Simulation summary

## LaCo₃SiB (P6/mmm)
r²SCAN results
atomic volume: 12.7 Å³ per atom

## CaMgS2 (R-3m)
r²SCAN results
atomic volume: 20.2 Å³ per atom

## Ta₃Nb₂B₆ (Amm2)
r²SCAN results
ΔH_f: -0.86 eV atom⁻¹

## ZrAgIn₂ (P4/mmm)
r²SCAN results
magnetic moment per atom: 0.00 μB per atom